Calculated properties

r2SCAN meta-GGA run on LiSrYbAlSbSe2 (space group R-3m), neutral Se vacancy, Se-rich finished: formation energy E_f = 5.2 eV
r2SCAN meta-GGA run on Ir4TaGe (space group Cm, #8) finished: bulk elastic modulus = 296 GPa
r2SCAN meta-GGA run on Ag4TeS5 (space group I4/m, #87) finished: ρ = 6.14 g cm⁻³, formation energy with respect to competing phases = 55 meV per atom, crystal binding energy relative to isolated atoms = 2.88 eV/atom, N(E_F) = 0.42 per eV per atom
r2SCAN meta-GGA run on Ir3Ge2 (space group Cmcm) finished: E_f = -0.2 eV/atom
r2SCAN meta-GGA run on MoW2GeSi5 (space group Cmmm, #65) finished: E_f = -0.3 eV/atom
DFT (PBEsol) run on Sn3Zr4CuTe4 (space group P-42m, #111) finished: shear modulus μ = 60 GPa, modulus of elasticity = 148 GPa
r2SCAN+rVV10 run on AgBa2O3 (space group Immm, #71) finished: bulk elastic modulus = 90 GPa
r2SCAN meta-GGA run on CeLi6Na2O6 (space group R-3, #148) finished: E_f = -2.3 eV/atom
r2SCAN+rVV10 run on HfCdCsPSe2 (space group Cmcm, #63) finished: calculated band-gap energy = 0.5 eV
r2SCAN meta-GGA run on Nb4Fe5Ni2Si (space group C2/m), (11-2) surface finished: surface energy = 2.6 J m-2
r2SCAN meta-GGA run on IrHf (space group Cmcm, #63) finished: E_f = -1.0 eV/atom; vs expt.: IrHf (phase not stated): formation enthalpy -196.1 kJ/mol (crystal structure not reported)
r2SCAN meta-GGA run on Heusler Co2MnTi (space group Fm-3m, #225) finished: mean energy for a set of vacant lattice sites = 2.07 eV
r2SCAN+U run on CoBi2O6 (space group P42/mnm, #136) finished: V/N = 13 Å³ per atom
r2SCAN meta-GGA run on Rb3BiO3 (space group P213) finished: ρ = 5.03 g cm⁻³, formation energy with respect to competing phases = -98 meV per atom, crystal binding energy relative to isolated atoms = 3.34 eV/atom
r2SCAN meta-GGA run on RhFeSi2 (space group P21, #4) finished: shear modulus μ = 100 GPa, modulus of elasticity = 256 GPa
r2SCAN+rVV10 run on WB4 (tungsten tetraboride) (space group R-3m, #166), (01-12)-oriented surface finished: surface energy = 3.1 J m-2
DFT (PBEsol) run on Pd6InBBi (space group F-43m, #216) finished: ρ = 11.61 g cm⁻³, formation energy with respect to competing phases = 42 meV per atom, N(E_F) = 0.55 per eV per atom
r2SCAN+rVV10 run on ZnGeP2 (ZGP) (space group P-4m2, #115) finished: ρ = 4.21 g cm⁻³, crystal binding energy relative to isolated atoms = 3.47 eV/atom; vs expt.: ZnGeP2 (chalcopyrite, I-42d): density 4.04 g/cm³ (298 K)
r2SCAN+U run on Ni10Mn3O16 (space group C2/m) finished: shear modulus μ = 89 GPa, modulus of elasticity = 226 GPa
r2SCAN meta-GGA run on PrCs2Te2I (space group P-3m1, #164) finished: E_f = -1.7 eV/atom
r2SCAN meta-GGA run on MgLiCs13Ge16 (space group P21/c, #14) finished: V/N = 41 Å³ per atom
r2SCAN+rVV10 run on ZrBr2 (zirconium dibromide) (space group P-1, #2) finished: ρ = 5.04 g cm⁻³, formation energy with respect to competing phases = 60 meV per atom, crystal binding energy relative to isolated atoms = 4.44 eV/atom; vs expt.: ZrBr2 (phase not stated): density 5 g/cm³
r2SCAN+rVV10 run on Cd7Sb2Te4 (space group C2/c) finished: E_f = -0.3 eV/atom
r2SCAN meta-GGA run on WNiPt (space group Ama2) finished: calculated band-gap energy = 0.0 eV